* Ir1 Mn2 (#63): r2SCAN (remark: without LO-TO splitting) maximum zone-center phonon frequency (no LO-TO splitting) 259 cm⁻¹
* triplite-type Co2(PO4)F: r2SCAN+U (remark: has imaginary modes; without LO-TO splitting) maximum zone-center phonon frequency (no LO-TO splitting) 1121 cm⁻¹